With HSE06, we obtain for interstitial Li in rhombohedral Bi2Te3 [R-3m] a minimum Li–Te interatomic distance in charge state +1 of 2.93 Å.